Calculated properties

formula & space group & system & functional & remark & net spin moment [μB/atom] \\
\hline
MnCoNi2 & Pmmm & (001) plane strained biaxially by -2.4%, remaining dimensions unchanged & PBE & not the ground state & 1.45 \\
Mn3GaN & Pm-3m & (001) plane strained biaxially by +1.5%, remaining dimensions unchanged & PBE & - & 0.62 \\